With r²SCAN+rVV10, we obtain for In5Sb4Te [I-4] a net magnetic moment μ of 0.0 μ_B/atom.
Calculations on AcTeSe [P4/nmm, no. 129] with DFT-LDA yield a net magnetic moment μ of 0.0 μ_B/atom.
With r²SCAN, we obtain for Rb<sub>2</sub>PtTeSe [Imm2, no. 44] a ΔH<sub>f</sub> of -1.0 eV/atom.
With r²SCAN+rVV10, we obtain for GeIr2Se3 [P21] a volume per atom of 18 Å3/atom.
Calculations on CeLuCo4 [F-43m] with r²SCAN yield a volume per atom of 15 Å3/atom.
Calculations on Bi2ZrB2O8 [R-3m] with r²SCAN+rVV10 yield a net magnetic moment μ of 0.0 μ_B/atom.
With HSE06, of the electrons alone, at long wavelengths, we obtain for β-BaB<sub>2</sub>O<sub>4</sub> a refraction index of 1.607 and a birefringence Δn of 0.117. Measurements on BaB2O4 (R3c) find a refractive index of 1.66 (β, single crystal) and a size of the birefringence of 0.118 (beta).
With r²SCAN, we obtain for HfS2 [I4/m] a net magnetic moment μ of 0.0 μ_B/atom.